First-principles data

formula; symmetry; functional; bulk modulus [GPa]
Ca3SiO5 (tricalcium silicate); No. 215; HSE06; 109